[r2SCAN+rVV10] Sr6Sb3O2 (I4/mmm): G = 21 GPa, Young's modulus E = 54 GPa
[DFT (r2SCAN)] La5Cu2 (C2/c): atomic volume = 31 A^3/atom
[DFT (r2SCAN)] W7Mo (R-3m): E_f = 0.0 eV per atom
[DFT (r2SCAN)] CoIr (Pmma): largest local moment = 2.00 μ_B, magnetization = 0.00 T, Fermi-level spin polarization magnitude = 0.00 %, E(lowest non-FM order) − E(FM) = -21 meV per magnetic atom
[DFT (r2SCAN)] YMoN3 (C2/c), (010) surface, atoms: as cut: depth of the valence band maximum below the vacuum level in semilocal DFT = 5.57 eV, electron affinity (semilocal DFT) = 3.21 eV
[RPBE] Pd5Ag2Sb(114) slab (I4/mmm) (remark: on (114), next to Pd and Sb): RPBE energy barrier for O2 dissociation from the molecularly adsorbed state = 0.93 eV, DFT-RPBE O2 dissociation barrier starting from the gas-phase molecule = 0.81 eV, RPBE dissociative adsorption energy of O2 (adjacent fragments) = -0.73 eV, RPBE transition-state energy for O2 dissociation = 0.811 eV
[hybrid DFT (HSE06)] Ni3V2O8 (nickel orthovanadate) (Cmce) (remark: the magnetic order is undecided): net magnetization = 0.2 μB per atom
[DFT (r2SCAN)] Ba4Nb2O9 (P321): atomic volume = 17 A^3/atom
[DFT (r2SCAN)] HgCd4Ga2Se8 (I-4m2): ε∞ (r2SCAN) = 7.06
[r2SCAN+rVV10] Bi2Mg4O9 (P-3c1), (01-12) surface: depth of the valence band maximum below the vacuum level in semilocal DFT = 6.84 eV, electron affinity (semilocal DFT) = 4.97 eV
[DFT (PBEsol)] Ti8CN4 (P-4m2): B0 = 217 GPa
[DFT (r2SCAN)] GdZnIn(11-24) slab (P63/mmc): workfunction = 3.6 eV
[DFT (r2SCAN)] La3AlSn3 (C2/m): atomic volume = 30 A^3/atom
[r2SCAN+rVV10] CdZn4Se4S (Imm2): atomic volume = 23 A^3/atom
[DFT (r2SCAN)] Zr2MnFe3(11-23) slab (R-3m): workfunction = 3.7 eV
[DFT (r2SCAN)] ScHf2N3 (Immm): ρ_calc = 10.71 g/cm3, energy relative to the most stable decomposition products = -1 meV atom⁻¹, cohesive energy (E_coh) = 7.23 eV per atom, density of states at the Fermi level = 0.25 per eV per atom
[r2SCAN+rVV10] Sr3TiO5 (I4/mcm): G = 51 GPa, Young's modulus E = 128 GPa
[DFT (r2SCAN)] Ti5Te4(110) slab (I4/m) (remark: on (110), next to Ti): final-state energy for NH3 dissociation onto adjacent sites (r2SCAN) = 0.34 eV
[the study of a defect (r2SCAN, along one configuration coordinate)] MgAs2 (I4122), Ge-on-As substitution (Ge_As): Huang-Rhys factor of the defect = 16.4, room-temperature spectral width of the acceptor emission = 0.32 eV
[DFT (r2SCAN)] Zr2MoIn (Fm-3m), (110) surface (remark: on (110), next to Mo and Zr): final-state energy for NH3 dissociation onto adjacent sites (r2SCAN) = -2.75 eV
[r2SCAN+rVV10] K2CaPbO4 (P2/c): net magnetization = 0.0 μB per atom
[DFT (r2SCAN)] V4Zn5 (I4/mmm), (310) surface: specific surface energy = 1.9 J m-2
[DFT (r2SCAN)] ThIr3 (R-3m): E_f = -0.7 eV per atom
[DFT (r2SCAN)] TiIn(101) slab (P4/mmm) (remark: on (101), next to Ti): final-state energy for H2O dissociation onto adjacent sites (r2SCAN) = -2.28 eV
[r2SCAN+rVV10] Tl3TaSe2S2 (P-421m): net magnetization = 0.0 μB per atom
[r2SCAN+rVV10] ZnAlSbS (R3m): G = 31 GPa, Young's modulus E = 80 GPa
[r2SCAN+rVV10] Heusler Ni2ZrIn (Fm-3m): ρ_calc = 8.82 g/cm3, energy relative to the most stable decomposition products = 0 meV atom⁻¹, cohesive energy (E_coh) = 5.06 eV per atom, density of states at the Fermi level = 0.79 per eV per atom
[DFT (r2SCAN)] Mg8Cd7SnTe4Se12 (P1), (131) surface: specific surface energy = 0.4 J m-2
[r2SCAN+rVV10] NbSe2 (niobium(IV) selenide) (C2/m): ρ_calc = 6.31 g/cm3, energy relative to the most stable decomposition products = 42 meV atom⁻¹, cohesive energy (E_coh) = 5.03 eV per atom, density of states at the Fermi level = 0.46 per eV per atom; vs measured: NbSe2 (2H, P63/mmc): density 6.3 g/cm³
[DFT (r2SCAN)] V2C (vanadium hemicarbide) (Pbcn), Cl interstitial (Cl_i): total magnetic moment of the cell with one extra Cl atom relative to the pristine cell = 0.00 μ_B
[r2SCAN+rVV10] HgTi6N4 (Cmcm): particle elongation (Gibbs–Wulff construction) = 1.11, flatness of the Wulff construction = 1.019, surface energy weighted by Wulff facet area fractions = 2.03 J m-2, ΔEf (5 nm particle) = -1.328 eV per atom
[DFT (r2SCAN)] HfTiAs(101) slab (Pnma): workfunction = 3.8 eV